According to r2SCAN, TiNbSi4 in F222 has a calculated density of 4.904 g/cm^3, an average nearest-neighbor distance of 2.540 Å, a lattice constant a of 4.797 Å, a unit-cell parameter b of 8.308 Å, a cell parameter along the c axis of 8.601 Å and a ⟨d⟩ from the Nb site to its 10 NNs of 2.697 Å.

At the HSE06+D3(BJ) level, Re2S3Te in Pm shows an enthalpy of formation of -0.41 eV atom⁻¹.